Computed values

With r²SCAN+rVV10, we obtain for the band of the rock of CH3 bonded to Si (mixed with the wag of SiH2 bonded to C and Ge; Si-C stretch of CH3 bonded to Si; the lower in wavenumber of 2 such; one mode per cell) at the reacting site after the step SiH3CH3(g) → SiH2CH3* + H* (at the two atoms of one dimer (bare Ge and bare Ge)) on Si(001)-2×1 with adsorbed H on all spectator sites (in-plane cell area of 2.4 nm²) (remark: not checked against measurements; this method's intensities are noisy on Si and Ge, and weak ones by twofold or more; the product may have lower forms) an integrated IR absorption intensity per cell, polarised along the surface normal of 4.3 km/mol.
Calculations on the band of the O-C stretch of CH3 bonded to O (3 modes per cell) at the reacting site after the step N-H* + Hf(OMe)4 → N-Hf(OMe)3* + MeOH on β-Si3N4(0001) with 6.0 NH2 and 6.0 NH per nm² (1.5 nm² cell) with DFT (PBEsol) (remark: not checked against measurements; the product may have lower forms; rough, from few k-points) yield an IR intensity per cell summed over both in-plane directions of 330 km/mol.
Calculations on the band of the O-H stretch of OH bonded to Si (one mode per cell) at the reacting site after the step O-H* + (O)2HfCl2* → (O)3HfCl* + HCl (earlier: HfCl4 binds at O-H and loses Cl as HCl, then the grafted group loses Cl as HCl to another O-H) on OH-terminated amorphous SiO<sub>2</sub> (4.1 OH nm⁻²) (in-plane cell area of 1.5 nm²) with DFT (PBEsol) (remark: not checked against measurements; one small patch, and a learned potential made the glass; the product may have lower forms; rough, from few k-points) yield an IR intensity per cell summed over both in-plane directions of 46 km/mol.
Calculations on the band of the N-H stretch of weakly hydrogen-bonded NH bonded to three Al (one mode per cell) at the reacting site after the step N-H* + HfCl4 → N-HfCl3* + HCl on AlN(10-10) passivated with one NH<sub>2</sub> group on every outermost Al and one H atom on every outermost N (in-plane cell area of 0.9 nm²) with DFT (PBEsol) (remark: not checked against measurements; the product may have lower forms) yield an integrated IR absorption intensity per cell, polarised along the surface normal of 48 km/mol.
Calculations on the band of the S-H stretch of SH2 bonded to Zn (the 6th highest in wavenumber of 6 such; one mode per cell) on zinc-blende ZnS(110) with 1 ML of H<sub>2</sub>S (one per surface Zn), one-third dissociated into SH and H (in-plane cell area of 1.2 nm²) with r²SCAN+rVV10 (remark: not checked against measurements) yield an integrated IR absorption intensity per cell, polarised along the surface normal of 0.1 km/mol.
With r²SCAN+rVV10, we obtain for the band of the bend of OH bonded to Mo (mixed with the Mo-O stretch of O bonded to Al and Mo; one mode per cell) at the reacting site after the step O-MoF5* + H2O → O-MoF4(OH)* + HF (earlier: MoF6 binds at O-H and loses F as HF) on surface-hydroxylated α-Al<sub>2</sub>O<sub>3</sub>(0001) with bridge-bonded OH at an areal density of 15.3 nm⁻² (in-plane cell area of 1.4 nm²) (remark: not checked against measurements; the product may have lower forms) an integrated IR absorption intensity per cell, polarised along the surface normal of 5.9 km/mol.
With DFT (PBEsol), we obtain for the band of the bend of OH bonded to two Hf (mixed with the skeletal bend at OH bonded to two Hf; symmetric Hf-O stretch of OH bonded to two Hf; the 5th highest in wavenumber of 5 such; 2 modes per cell) at the reacting site before the step O-H* + O-HfCl3* → (O)2HfCl2* + HCl (earlier: HfCl4 binds at O-H and loses Cl as HCl) on OH-covered monoclinic HfO<sub>2</sub>(-111) (2.3 terminal OH nm⁻², 2.3 bridging OH nm⁻²) (in-plane cell area of 1.3 nm²) (remark: not checked against measurements; less sure, as it couples to atoms that were held) an integrated IR absorption intensity per cell, polarised along the surface normal of 31 km/mol.
Calculations on the band of the bend of OH bonded to three Mg (the higher in wavenumber of 2 such; 4 modes per cell) at the reacting site after the step O-H* + HfCl4 → O-HfCl3* + HCl on hydroxylated MgO(111), with 13.1 bridging OH per nm² (0.9 nm² cell) with DFT (PBEsol) (remark: not checked against measurements; the product may have lower forms; rough, from few k-points) yield an IR intensity per cell summed over both in-plane directions of 480 km/mol.
With rev-vdW-DF2, we obtain for the band of the bend of GeH bonded to three Ge (4 modes per cell) at the reacting site before the step Ge-H* + HfCl4 → Ge-HfCl3* + HCl on Ge(100)-(2×1):H with one H bonded to each Ge of every dimer (in-plane cell area of 1.3 nm²) (remark: not checked against measurements) an integrated IR absorption intensity per cell, polarised along the surface normal of 0.4 km/mol.